First-principles data

## tetragonal B1 La1 N1 Rh1 (P4/nmm)
HSE06 results
computed energy gap: 0.0 eV